Simulation summary

At the transition-state theory on optB88-vdW//r2SCAN+rVV10 level, tricarbonyl(trimethylenemethane)ruthenium adsorbed on a full inhibitor layer of methanesulfonic acid (bound by MeSO3H → CH3SO3* + ½ H2; 5.7 per nm²) on bare Ru(0001) (1.57 nm² cell, gas at 10 Pa) (remark: not checked against measurements; with estimated vibrations) shows a log10(equilibrium coverage) of the molecularly adsorbed species at 250 °C, as a fraction of sites and with reactions neglected of -9.4.
According to transition-state theory on r2SCAN+rVV10, MoCl5 adsorbed on a full inhibitor layer of butanethiol (bound by BuSH + OH* → C4H9S* + H2O; 2.7 per nm²) on amorphous TiO2 with 4.1 OH per nm² (1.46 nm² cell, gas at 10 Pa) (remark: not checked against measurements; one patch of a glass that a learned potential made; with estimated vibrations) has a log10(equilibrium coverage) of the molecularly adsorbed species at 400 °C, as a fraction of sites and with reactions neglected of -3.0.
At the transition-state theory on HSE06-D3(BJ)//r2SCAN+rVV10 level, tetrakis(ethylmethylamido)hafnium adsorbed on a full inhibitor layer of acetylacetone (enol) (bound by Hacac + NH2* → C5H7O2* + NH3; 3.4 per nm²), less one molecule per cell, on amorphous Si3N4 with 4.3 NH2 and 4.3 NH per 100 Å² of surface (at a gas pressure of 10 Pa, in a 1.16 nm² simulation cell) (remark: not checked against measurements; crowded by its periodic images; one patch of a glass that a learned potential made; the slab has a lower form; with estimated vibrations) shows a log10(equilibrium coverage) of the molecularly adsorbed species at 250 °C, as a fraction of sites and with reactions neglected of -8.2.
According to transition-state theory on optB88-vdW//r2SCAN+rVV10, dichlorobis(cyclopentadienyl)hafnium adsorbed on a full inhibitor layer of aniline (bound by aniline → C6H6N* + ½ H2; 5.4 per nm²), less one molecule per cell, on Cu(111) (clean surface) (at a gas pressure of 10 Pa, in a 1.48 nm² simulation cell) (remark: not checked against measurements; with estimated vibrations) has a log10(equilibrium coverage) of the molecularly adsorbed species at 250 °C, as a fraction of sites and with reactions neglected of -6.6.
According to transition-state theory on ωB97M-V//r2SCAN+rVV10, MoO2Cl2 adsorbed on a full inhibitor layer of (dimethylamino)trimethylsilane (bound by SiMe3(NMe2) + H* → SiC3H9* + C2H7N; 2.7 per nm²) on amorphous MoO3 with 4.1 OH per nm² (a model of molybdenum's native oxide) (1.46 nm² cell, gas at 10 Pa) (remark: not checked against measurements; a surface atom is drawn up, over an unknown barrier; one patch of a glass that a learned potential made; with estimated vibrations) has a log10(equilibrium coverage) of the molecularly adsorbed species at 400 °C, as a fraction of sites and with reactions neglected of -10.8.
At the transition-state theory on optB88-vdW//r2SCAN+rVV10 level, tricarbonyl(cycloheptatriene)molybdenum adsorbed on a full inhibitor layer of aniline (bound by aniline + OH* → C6H6N* + H2O; 4.5 per nm²), less one molecule per cell, on a-Al2O3 with a surface OH coverage of 7.2 per nm² (at a gas pressure of 10 Pa, in a 1.11 nm² simulation cell) (remark: not checked against measurements; one patch of a glass that a learned potential made; the slab has a lower form; with estimated vibrations) shows a log10(equilibrium coverage) of the molecularly adsorbed species at 250 °C, as a fraction of sites and with reactions neglected of -6.6.
At the transition-state theory on ωB97M-V//r2SCAN+rVV10 level, tricarbonyl(trimethylenemethane)ruthenium adsorbed on a full inhibitor layer of aniline (bound by aniline → C6H6N* + H*; 1.4 per nm²), less one molecule per cell, on dried a-SiO2 with strained, exposed Si sites and 1.4 free OH/nm² (at a gas pressure of 10 Pa, in a 1.45 nm² simulation cell) (remark: not checked against measurements; one patch of a glass that a learned potential made; the slab has a lower form; with estimated vibrations) shows a log10(equilibrium coverage) of the molecularly adsorbed species at 250 °C, as a fraction of sites and with reactions neglected of -7.6.
According to transition-state theory on r2SCAN+rVV10, MoCl5 adsorbed on a full inhibitor layer of dichlorodimethylsilane (bound by SiMe2Cl2 → SiC2H6* + 2 Cl*; 2.0 per nm²), less one molecule per cell, on W(110) (clean surface) (at a gas pressure of 10 Pa, in a 1.48 nm² simulation cell) (remark: not checked against measurements; the inhibitors move aside, over an unknown barrier; with estimated vibrations) has a log10(equilibrium coverage) of the molecularly adsorbed species at 400 °C, as a fraction of sites and with reactions neglected of 0.0.
At the transition-state theory on r2SCAN+rVV10 level, MoO2Cl2 adsorbed on a full inhibitor layer of CF3COOH (bound by CF3COOH → C2O2F3* + ½ H2; 5.6 per nm²) on bare TiN(100) (1.78 nm² cell, gas at 10 Pa) (remark: not checked against measurements; with estimated vibrations) shows a log10(equilibrium coverage) of the molecularly adsorbed species at 400 °C, as a fraction of sites and with reactions neglected of -11.1.
According to transition-state theory on r2SCAN+rVV10, H2O adsorbed on a full inhibitor layer of bis(dimethylamino)dimethylsilane (bound by SiMe2(NMe2)2 + H* → SiC4H12N* + C2H7N; 1.7 per nm²) on amorphous HfO2 with 6.7 OH per nm² (1.19 nm² cell, gas at 10 Pa) (remark: this method missed its lab check on layers' densities and losses; one patch of a glass that a learned potential made) has a log10(equilibrium coverage) of the molecularly adsorbed species at 250 °C, as a fraction of sites and with reactions neglected of -5.9.
At the transition-state theory on rev-vdW-DF2//r2SCAN+rVV10 level, bis(2,4-dimethylpentadienyl)ruthenium adsorbed on Cu2O(100) surface bearing 5.6 bridging OH groups per nm², representing the native oxide of copper (at a gas pressure of 10 Pa, in a 1.43 nm² simulation cell) (remark: not checked against measurements) shows a log10(equilibrium coverage) of the molecularly adsorbed species at 250 °C, as a fraction of sites and with reactions neglected of -7.6.
According to transition-state theory on rev-vdW-DF2//r2SCAN+rVV10, tetrakis(dimethylamido)hafnium adsorbed on a full inhibitor layer of bis(dimethylamino)dimethylsilane (bound by SiMe2(NMe2)2 → SiC6H17N2* + ½ H2; 0.7 per nm²) on Co(0001) (clean surface) (at a gas pressure of 10 Pa, in a 1.47 nm² simulation cell) (remark: not checked against measurements; the inhibitors move aside, over an unknown barrier; with estimated vibrations) has a log10(equilibrium coverage) of the molecularly adsorbed species at 250 °C, as a fraction of sites and with reactions neglected of -3.7.